r²SCAN+rVV10 shifted to the HSE06 gap predicts that C₃H₇Br₂NO₂Pb [#14] has a n(0) of 1.93, a clamped-ion dielectric permittivity ε(∞) of 3.74, an index of refraction at 589 nm of 2.01, a long-wavelength birefringence of 0.145, a double refraction for 589 nm light of 0.221 and a V_d of 14.
r²SCAN gives La₄PdSi₃ [#25] (remark: metallic, and in good metals electrons carry most of the heat) a Pugh's ratio B/G of 2.51, a longitudinal wave speed c_L of 4.07 km s⁻¹, a transverse sound velocity of 2.08 km s⁻¹, an average sound velocity of 2.33 km s⁻¹, a θ_D of 233 K and a minimum phonon thermal conductivity of 0.52 W/m-K.
r²SCAN+rVV10 gives AlPSe [#11] a hole eff. mass (5° from ab-plane normal) of 0.71 m_e, a m_h* (∥ b) of 1.1 m_e and an effective mass of holes at 5° to the a-axis of 3.4 m_e.
r²SCAN+rVV10 predicts that Rb2PtAs [Cmcm] has a net magnetization of 0.13 μB/atom.